The (100) surface of spinel Al2CdSe4 was studied in r²SCAN (remark: may be polar), where its surface energy equals 0.63 J/m2.